DFT results

| Compound | Space group | Case | Theory | Remark | Result |
|---|---|---|---|---|---|
| trigonal ordered AgAl0.5Ga0.5S2 | P3m1, No. 156 | (2+2) SL | HSE | - | mean electron mass 0.42 electron masses |
| tetragonal CoRuCuAl2 | P4mm, No. 99 | (1+1) SL | mTASK | - | density of states within about 0.4 eV of the Fermi level 0.641 states/eV per atom |
| tetragonal MgAlY6C2 | P4/mmm, No. 123 | (2+2) SL | r2SCAN+D3(BJ)-ATM | - | volume 23.9 Å³ per atom |
| trigonal NaCuMnTeSe | P3m1, No. 156 | (1+1) SL | HSE | - | largest spin moment on one atom 4.474 μB |
| monoclinic ordered PtSn0.5Ge0.5O | Pc, No. 7 | (2+2) SL | GGA-PBEsol | - | hole mass (harmonic mean over directions) 1.075 m_e |
| trigonal Au2In2Bi | P-3m1, No. 164 | - | revTPSS | doubtful: it includes the strain energy of another functional's geometry | energy of formation -0.06 eV per atom |
| orthorhombic Ta4VW | Pmmm, No. 47 | (1+1) SL | r²SCAN | - | density of states within about 0.4 eV of the Fermi level 1.187 states/eV per atom |
| rhombohedral ordered VSi0.5Ge0.5O2 | R-3m, No. 166 | (1+1) SL | GGA-PBEsol | - | volume 10.4 Å³ per atom |
| tetragonal CeSnO4 | P4/mmm, No. 123 | (1+1) SL | RPA@r2SCAN | - | energy of formation -2.54 eV per atom |
| orthorhombic Ti3SnN | Cmcm, No. 63 | - | GGA-PBEsol | - | bulk modulus 150 GPa |
| monoclinic Ti2TaNbC3 | Cm, No. 8 | (1+1) SL | r²SCAN | - | density 8.010 g/cm³; mean distance to the nearest neighbour 2.131 Å; lattice constant a 10.19 Å; lattice constant b 3.116 Å; lattice constant c 5.371 Å; β of the conventional cell 99.70 ° |
| Ba4ZnCd | P4/mmm | 1 + 1 superlattice | HSE | - | density of states within about 0.4 eV of the Fermi level 0.803 states/eV per atom |
| Co2AsTe2 | - | sheet | HISS+SOC | - | computed band gap 0.00 eV |
| Ca4CdSn2 | R-3m | - | r²SCAN | - | lattice constant a 5.386 Å; lattice constant c 26.30 Å; density 3.846 g/cm³; mean distance to the nearest neighbour 3.271 Å; mean distance from Sn to its 8 nearest neighbours 3.295 Å |
| Sc3BiSeS | Pmmn | 2 + 2 superlattice | GGA-PBEsol | - | computed band gap 0.00 eV |
| davemaoite (calcium metasilicate) | Pm-3m, No. 221 | - | DFT-LDA | - | mean electron mass 0.42 electron masses |